{"formula": "Rh3Cr", "sg": "Pm-3m, cubic", "case": "spins parallel", "xc": "PBEsol", "density of states within about 0.4 eV of the Fermi energy [states/eV per atom]": 0.986, "spin polarization P close to the Fermi level [%]": 33.70, "max. atomic spin moment m_s [μB]": 1.629}
{"formula": "GaIn5Co8Cu2", "sg": "I4/mmm, tetragonal", "xc": "PBEsol", "density of states within about 0.4 eV of the Fermi energy [states/eV per atom]": 0.983, "spin polarization P close to the Fermi level [%]": -31.94, "max. atomic spin moment m_s [μB]": 0.855}